First-principles data

L12 NaPb<sub>3</sub>, Pb-site In (In<sub>Pb</sub>), doped with 16.7% indium by PBEsol+SOC => density of states within about 0.4 eV of the Fermi level 0.444 states/eV per atom
delafossite CuInO2 in R-3m, (10-10) surface, 5.7 Å film by DFT-PBEsol => surface energy 1.33 J/m²